Simulation summary

| Compound | Space group | Case | Functional | Remark | Result |
|---|---|---|---|---|---|
| ilmenite-type ZnTiO3 | R-3 | (0001) surface, 13.8 Å film | HSEsol | - | electron affinity 2.62 eV |
| AuCuSn2 | P-3m1, No. 164 | (11-20) surface, 6.5-Å-thick slab | PBEsol | doubtful: it includes the strain energy of another functional's geometry | surface energy 0.91 J/m² |